Simulation summary

Formula  Space group  System  Theory  Magnetization M [μB/atom]
CaHfCo₅Ni₅  Cmm2  -  SCAN  0.8
BaMnSb₂  I4/mmm  -1.5% [110] uniaxial strain  GGA-PBEsol  0.0
TiNbCrN₃  P3̄m1  ordered P3̄m1 structure with 0% unlike-atom pairs  GGA-PBEsol  0.4
Fe₂Co₃Ag₃  P4mm  uniaxial [100] strain of +2.4%, laterally clamped  GGA-PBE  1.3